Calculated properties

compound & case & theory & remark & gallium-69 contact hyperfine constant [MHz] & b(⁶⁹Ga) (axial hf term, A∥ = a + 2b) [MHz] \\
\hline
gallium nitride & Fe at the Ga position next to Li at the Ga position, charge -1, spin 3, about Cs symmetry, nucleus: Ga with 4 N at 1.90 to 1.98 Å, 3.15 Å from the atom with the most spin, mean of 2 alike & DD-PBE0 on HSE06 geometries & a state with opposed spins is lower; not HSE06's ground state; the isotropic part lacks core polarization & 12.7 & 1.31 \\